Simulation summary

| Compound | Space group | System | Theory | Remark | Electronic DOS in a window of about ±0.4 eV centered on the Fermi energy [states/eV per atom] |
|---|---|---|---|---|---|
| orthorhombic TiLaO₃ | Pnma, orthorhombic | fluorine-for-oxygen substitution (FO) (5-fold site), 4.17% F-doped | r²SCAN | - | 0.498 |
| WNb₃SeTe₇ | Cm, monoclinic | arsenic-for-selenium substitution (AsSe), 1-in-4 replacement | rev-vdW-DF2 | doubtful: the cells may differ in a second way, such as a distortion that only some of them made, so their differences needn't come from the stated change | 0.670 |
| Sc₆PdSi₂ (scandium palladium silicide) | P31m, trigonal | bismuth-for-silicon substitution (BiSi), 1-in-6 replacement | vdW-DF3-opt2 | doubtful: the cells may differ in a second way, such as a distortion that only some of them made, so their differences needn't come from the stated change | 1.223 |
| Ag₂SnSb (silver tin antimonide) | P2₁/m, monoclinic | neutral vacancy on the tin sublattice (VSn), 32-atom supercell | r²SCAN | - | 0.353 |
| GaMg3 | Pm-3m | - | BEEF-vdW | - | 0.435 |
| SrPd3CuB | P6/mmm | Ag substituting for Pd, 1 in 18 | r²SCAN | - | 0.306 |
| Sr-Pt-Zn compound SrPtZn | Pnma, orthorhombic | cadmium-for-zinc substitution (CdZn), 12.5% Cd-doped | r2SCAN+SOC | - | 0.324 |
| Sc₃Ti₅N₈ (scandium titanium nitride) | R3̄m, rhombohedral | neutral vacancy on the nitrogen sublattice (VN) (next to 3 Sc and 3 Ti), 32-atom supercell | r2SCAN+rVV10 | - | 0.358 |